DFT results

HZO (Pc), Ga-Al pair (GaHf–AlZr), an ordered alloy by HSE06 hybrid DFT (remark: the host may rearrange around Al_Zr–Ga_Hf(0)) => total magnetization for charge state q = 0 0 μB
Ru2Y5 (C2/c), Ru_Y + Y_Ru antisite pair, charge: 0 by r2SCAN meta-GGA => energy cost of swapping two nearby atoms 4.68 eV
ReLi5O6 (C2/m), N-for-O substitution (NO), site 4i at 0.27 0 0.73, in the growth that favours it most by r2SCAN with HSE06 band edges => formation energy E_f of the defect with charge +3 for a Fermi level at the top of the valence band -2.98 eV, formation energy E_f of the defect with charge +2 for a Fermi level at the top of the valence band -1.21 eV, formation energy E_f of the defect with charge 0 for a Fermi level at the top of the valence band 2.86 eV, formation energy E_f of the defect with charge -1 for a Fermi level at the top of the valence band 4.59 eV
SrCu2Ga (R-3m), (0001) surface, ending in half a plane of Sr over Cu by r2SCAN meta-GGA => vertical relaxation of surface strontium (negative towards the centre of the slab) -0.29 Å
Hg2MgS3 (Imm2), Li-for-Hg substitution (LiHg), in the growth that favours it most by r2SCAN+rVV10 with HSE06 band edges (remark: further charges may be stable) => midgap formation energy 0.33 eV
cubic Y2O3 (Ia-3), interstitial O next to interstitial O by HSE06 hybrid DFT (remark: O_i–O_i(-4) is lower with its parts further apart) => total magnetization for charge state q = -4 0 μB
In4As3P (Pmm2), Cr-for-In substitution (CrIn), site 1b at 0 0.5 0.02, in the growth that favours it most by r2SCAN+rVV10 with HSE06 band edges => formation energy E_f of the defect with charge +1 for a Fermi level at the top of the valence band 1.78 eV, formation energy E_f of the defect with charge 0 for a Fermi level at the top of the valence band 1.84 eV, formation energy E_f of the defect with charge -1 for a Fermi level at the top of the valence band 2.50 eV, formation energy E_f of the defect with charge -2 for a Fermi level at the top of the valence band 3.81 eV
Ba3Ga4Si2 (C2/m), (001) surface, ending in Ga over Ba and Si by r2SCAN meta-GGA => work function Φ 2.96 eV
beta-hafnium molybdate by r2SCAN meta-GGA => E_f -2.55 eV atom⁻¹
Cu2Sb-type manganese aluminum germanide, dilute B-for-Ge substitution (BGe) by r2SCAN meta-GGA (remark: with a chemical potential of 0.0 eV for the replaced atom) => solution enthalpy referenced to the pure solute element 0.97 eV
Ca2MnAl2Si3O12(OH) (P21/m), (100) surface, ending in Ca over O, O and O by r2SCAN+U => depth of empty surface states below the conduction band minimum 1.22 eV, azimuthally averaged tensile surface stress 2.8 N/m
PuH2Br (R-3m) by r2SCAN+rVV10 => energy of exfoliation 15.6 meV/Å², energy of exfoliation 25 meV atom⁻¹, monolayer ionization energy 5.59 eV
In3(PO4)2 (I-43d), Cl on O's site, site 48e at 0.04 0.38 0.13, in the growth that favours it most by r2SCAN with HSE06 band edges => midgap formation energy 1.64 eV
PtPr(110) (Cmcm), Pt termination above Pr by r2SCAN meta-GGA => surface formation energy 1.15 J/m^2
monoclinic ZrO2 (P21/c), Nb on Zr's site next to Sc on Zr's site by HSE06 hybrid DFT (remark: the host may rearrange around Sc_Zr(+1)) => binding energy (Fermi level at the host's own trapped hole's level, positive if bound) -0.06 eV
Zn2CdMgSe4 (I-42m), Cd vacancy (VCd), in the growth that favours it most by r2SCAN+rVV10 with HSE06 band edges (remark: further charges may be stable) => formation energy E_f of the defect with charge +2 for a Fermi level at the top of the valence band 1.54 eV, formation energy E_f of the defect with charge +1 for a Fermi level at the top of the valence band 2.25 eV, formation energy E_f of the defect with charge 0 for a Fermi level at the top of the valence band 2.42 eV, formation energy E_f of the defect with charge -1 for a Fermi level at the top of the valence band 2.82 eV, formation energy E_f of the defect with charge -2 for a Fermi level at the top of the valence band 4.09 eV
Zn4P6ON12 (I-43m), antisite N on the Zn sublattice (NZn) by r2SCAN with HSE06 band edges => number of unpaired spins in charge state +2 1, number of unpaired spins in charge state +1 0.00, number of unpaired spins in charge state 0 1, number of unpaired spins in charge state -1 0.00, number of unpaired spins in charge state -2 1, number of unpaired spins in charge state -3 0.00
zinc-blende SiGe, vacancy-As pair (VSi–AsSi), an ordered alloy by HSE06 hybrid DFT (remark: As_Si–v_Si(-2) can rearrange into a lower defect) => total magnetization for charge state q = -2 1 μB
Cr4ZnCuSe8(111) (F-43m), Cr termination above Cu and, on the other side, Zn termination above 4 Se by r2SCAN meta-GGA => averaged surface energy E_surf 0.77 J/m^2, isotropic part of the mean tensile surface stress -0.1 N/m
CuPt-ordered In2AsP (R3m), H interstitial (H_i), in the growth that favours it most by r2SCAN+rVV10 with HSE06 band edges => formation energy E_f of the defect with charge +1 for a Fermi level at the top of the valence band 1.04 eV, formation energy E_f of the defect with charge 0 for a Fermi level at the top of the valence band 1.86 eV, formation energy E_f of the defect with charge -1 for a Fermi level at the top of the valence band 2.96 eV
CaNiP2O7 (P-1), (001) surface, ending in 2 O over O, from the bulk band edges by r2SCAN+U => electron affinity 3.42 eV
β-Si3N4 (P63/m), C on Si's site next to Hf on Si's site by HSE06 hybrid DFT => (2−/3−) level relative to the valence band maximum 4.69 eV, (2−/3−) level's depth below the conduction band minimum 1.09 eV
α-Al2O3 (R-3c), F on O's site next to Hf on Al's site by HSE06 hybrid DFT (remark: some electrons of F_O–Hf_Al(-3) may be the host's own; some electrons of F_O–Hf_Al(-4) may be the host's own) => (3−/4−) level relative to the valence band maximum 7.95 eV, (3−/4−) level's depth below the conduction band minimum 0.15 eV
aluminum nitride, H-H pair (H_i–H_i) by r2SCAN meta-GGA => binding energy (H_i^{1+} + H_i^{1+} ⇌ (H_i–H_i)^{2+}, positive if bound) -0.29 eV, binding energy (H_i^{1-} + H_i^{1+} ⇌ (H_i–H_i)^{0}, positive if bound) 1.62 eV, binding energy (H_i^{1-} + H_i^{1-} ⇌ (H_i–H_i)^{2-}, positive if bound) -0.37 eV